First-principles data

* La2RhPt3Ga4 (P-4m2): DFT-r2SCAN states at the Fermi level per eV per atom of its element (La 5d) 0.89, states at the Fermi level per eV per atom of its element (La 4f) 0.12, states at the Fermi level per eV per atom of its element (Rh 4d) 0.43, states at the Fermi level per eV per atom of its element (Pt 5d) 0.26, states at the Fermi level per eV per atom of its element (Ga 4s) 0.062, states at the Fermi level per eV per atom of its element (Ga 4p) 0.57